First-principles data

Formula; Symmetry; Case; Functional; Remark; Surface energy [J/m²]
tetragonal Co4Cu(101) surface; I4/m, no. 87; film thickness 8.9 Å; MEAM (force field); -; 2.05
monoclinic Y4N2S2Se(010) surface; C2/m, no. 12; film thickness 3.8 Å; r2SCAN; -; 0.91
monoclinic VNiGe(001) surface; P21/m, no. 11; film thickness 13.4 Å; LDA; doubtful: it includes the strain energy of another functional's geometry; 2.57
monoclinic Mg2GeSiO6(010) surface; P21/c, no. 14; film thickness 5.0 Å; rigid-ion Morse (force field); -; 1.63
orthorhombic MoP2(100) surface; Cmc21, no. 36; film thickness 9.4 Å; MS-PBEl; doubtful: it includes the strain energy of another functional's geometry; 2.34
tetragonal Fe2PtPdNi2(101) surface; P4/mmm, no. 123; film thickness 5.1 Å; PBEsol+SOC; doubtful: it includes the strain energy of another functional's geometry; 2.29
tetragonal Ir8Pd(001) surface; I4/mmm, no. 139; film thickness 3.8 Å; r2SCAN; -; 2.90
In5Te2Se2S; R3m; (11-20) surface, 8.3 Å film; PBEsol; -; 0.28
trigonal UBi2O6(11-20) surface; P-3m1, no. 164; film thickness 7.7 Å; MACE-MPA-0 (machine-learned potential); -; 0.48
rhombohedral Sc4Ru2PdGa(11-20) surface; R-3m, no. 166; film thickness 9.1 Å; r2SCAN; -; 1.61
β-RbCuC2(110) surface; -; film thickness 12.6 Å; r2SCAN; -; 0.17
hexagonal CrRu3(0001) surface; P63/mmc, no. 194; film thickness 10.6 Å; PBEsol; -; 2.90
hexagonal Al3AsSb2(10-10) surface; P63mc, no. 186; film thickness 3.7 Å; r2SCAN; -; 0.50
LaScPt2Zn; I-4m2; (100) surface, 4.1 Å film; HSE06; doubtful: it includes the strain energy of another functional's geometry; 1.19
monoclinic AgGa2Al3(010) surface; C2/m, no. 12; film thickness 8.7 Å; HSE06; doubtful: it includes the strain energy of another functional's geometry; 0.71
Sc3Ir2Zn; P4/mmm; (101) surface, 12.1 Å film; LDA; doubtful: it includes the strain energy of another functional's geometry; 2.33